| Compound | Case | Method | Remark | Log10 of an upper bound on the high-pressure rate constant in s⁻¹ (200 °C) | Log10 of an upper bound on the high-pressure rate constant in s⁻¹ (300 °C) | Log10 of an upper bound on the high-pressure rate constant in s⁻¹ (400 °C) |
|---|---|---|---|---|---|---|
| gas-phase reaction Cu(nacnac)(CO) → Cu(nacnac) + CO | nacnac: N,N'-dimethyl-2,4-pentanediiminato | a collision-limit estimate on ωB97M-V//PBE0-D3(BJ) | not checked against measurements | 4.9 | 7.2 | 8.7 |
| gas-phase reaction [InMe2(OtBu)]2 → 2 InMe2(OtBu) | - | a collision-limit estimate on ωB97M-V//PBE0-D3(BJ) | not checked against measurements | -3.6 | 0.6 | 3.6 |
| gas-phase reaction P(vinyl)3 → P(vinyl)2 + vinyl | - | a collision-limit estimate on ωB97M-V//PBE0-D3(BJ) | not checked against measurements | -14.9 | -8.9 | -4.7 |
| the gas-phase reaction ScH3 → ScH2 + H | - | a collision-limit estimate on ωB97M-V//PBE0-D3(BJ) | not checked against measurements | -16.0 | -10.4 | -6.4 |
| the gas-phase reaction WI5 → WI4 + I | - | a collision-limit estimate on PBE0-D3(BJ) | not checked against measurements | 2.8 | 5.0 | 6.6 |
| gas-phase reaction Cr(CO)5(NCMe) → Cr(CO)4(NCMe) + CO | NCMe: acetonitrile | a collision-limit estimate on ωB97M(2)//PBE0-D3(BJ) | not checked against measurements | 1.0 | 4.2 | 6.4 |
| gas-phase reaction InCl3(PMe3) → InCl3 + PMe3 | - | a collision-limit estimate on r²SCAN-D4//PBE0-D3(BJ) | not checked against measurements | 1.6 | 4.4 | 6.4 |
| gas-phase reaction Mg(OSiMe3)2 → Mg(OSiMe3) + OSiMe3 | - | a collision-limit estimate on ωB97M-V//PBE0-D3(BJ) | not checked against measurements | -34.1 | -24.8 | -18.2 |
| gas-phase reaction W(NtBu)2(NMe2)2 → W(NtBu)2(NMe2) + NMe2 | - | a collision-limit estimate on ωB97M-V//PBE0-D3(BJ) | not checked against measurements | -17.7 | -11.1 | -6.4 |
| the gas-phase reaction Ge(NMe2)(OH)3 → Ge(NMe2)(OH)2 + OH | - | a collision-limit estimate on ωB97M(2)//PBE0-D3(BJ) | not checked against measurements | -30.0 | -21.6 | -15.7 |
| gas-phase reaction InCl2(NH2) → InCl(NH2) + Cl | - | a collision-limit estimate on ωB97M-V//PBE0-D3(BJ) | not checked against measurements | -24.8 | -17.5 | -12.4 |
| gas-phase reaction GeH3(OEt) → GeH3 + OEt | - | a collision-limit estimate on r²SCAN-D4//PBE0-D3(BJ) | not checked against measurements | -18.0 | -11.5 | -7.0 |